cubic TmMg(110) contact to vacancy-ordered double perovskite Cs₂ZrCl₆(110)
functional: r²SCAN+rVV10 with HSE06 band edges
remark: this method failed a lab check: a barrier's change between two metals on one substrate; 4f levels left out
electron barrier height: 0.32 eV
hole barrier height: 4.60 eV

B_Ge or B_Si at the Si₀.₅Ge₀.₅/Si(110) interface, 1.19 × 10¹⁴ atoms per square centimeter
functional: r²SCAN
remark: the alloy is an ordered stand-in
energy change on moving the impurity from bulk silicon to the interface: -0.22 eV
ΔE_seg (Si₀.₅Ge₀.₅ bulk → interface): 0.08 eV
energy to move the dopant from the silicon interior to the Si₀.₅Ge₀.₅ interior: -0.29 eV

hexagonal MoSe₂(0001) on cubic Ge(100)
functional: r²SCAN+rVV10
work of separation W_sep: 0.47 J/m²
d_min (film–substrate): 2.76 Å
interface dipole Δ: 0.07 eV

Fm-3m TmN(100) on P63mc GaN(11-20)
functional: r²SCAN+rVV10 with HSE06 band edges
remark: 4f levels left out
Ev(film) - Ev(substrate): 1.30 eV
Ec(film) - Ec(substrate): -0.97 eV

VIr₃ contact on c-BN(110)
functional: r²SCAN with HSE06 band edges
remark: this method failed its lab check
electron barrier height: 3.27 eV
hole barrier height: 2.51 eV

Pm-3m RuAl(100) on I4/mmm Pt2Si(100)
functional: r²SCAN+rVV10
work of separation W_sep: 4.15 J/m²
d_min (film–substrate): 2.29 Å
contact potential difference Φ(film) − Φ(substrate): -0.73 eV

anti-Ruddlesden-Popper Ca₄P₂O(001) on cubic RuSi(100)
functional: r²SCAN+rVV10
work of separation W_sep: 2.27 J/m²
d_min (film–substrate): 2.41 Å
interface dipole Δ: -1.61 eV

scandium sitting on gallium or indium sites where the In₀.₅Ga₀.₅P layer meets the underlying GaAs(001), 1.56 × 10¹⁴ atoms per square centimeter
functional: r²SCAN
ΔE_seg (GaAs bulk → interface): -0.37 eV
ΔE_seg (In₀.₅Ga₀.₅P bulk → interface): 0.12 eV
impurity energy difference (In₀.₅Ga₀.₅P bulk minus GaAs bulk): -0.48 eV
shift of the VBO and CBO (In₀.₅Ga₀.₅P − GaAs): 0.01 eV

P63/mmc Pt2Si3(10-10) on Pnma Sb2Se3(100)
functional: r²SCAN+rVV10
d_min (film–substrate): 2.31 Å
interface dipole Δ: 0.41 eV

MoSTe/MoSSe heterobilayer
functional: HSE06 with r²SCAN's spin-orbit shift
calculated bandgap of the bottom layer: 1.938 eV
calculated bandgap of the top layer: 1.490 eV

monoclinic Cu₂SnS₃(010) on cubic AlAs(100)
functional: r²SCAN+rVV10
work of separation W_sep: 1.56 J/m²
d_min (film–substrate): 2.25 Å
interface dipole Δ: -0.39 eV

BeO(101̄0) (wurtzite structure)–Nb(110) interface
functional: r²SCAN+rVV10
metal–substrate distance: 2.37 Å

tetragonal SrO₂(001) on tetragonal Sr₂TiO₄(001)
functional: r²SCAN+rVV10
work of separation W_sep: 0.52 J/m²
d_min (film–substrate): 2.57 Å
interface dipole Δ: 0.33 eV

cubic TiC(100) on rock-salt MgO(100)
functional: r²SCAN+rVV10
d_min (film–substrate): 2.25 Å
interface dipole Δ: 1.54 eV

Sc₅Si₃ contact on BAs(001)
functional: r²SCAN
interface energy: 0.08 J/m²

trigonal Ta₂C(011̄1) on tetragonal Si₃Ge(112) [diamond structure (110)]
functional: r²SCAN+rVV10
remark: this method failed a lab check: work of separation
work of separation W_sep: 2.76 J/m²